DFT results

We ran r²SCAN+D4 on tetragonal BiOBr (+0.75% uniaxial strain along [100]) and found that its conduction-band effective mass is 0.36 m_e.
When PbZrO3 in #38 (+2% uniaxial strain along [010]) is calculated with r²SCAN, the conduction-band effective mass is 0.36 m_e.